Compound	Space group	Theory	Average of the 4 shortest interatomic distances from the Mo site [angstrom]
Zr2MoCN	C2	r²SCAN	2.170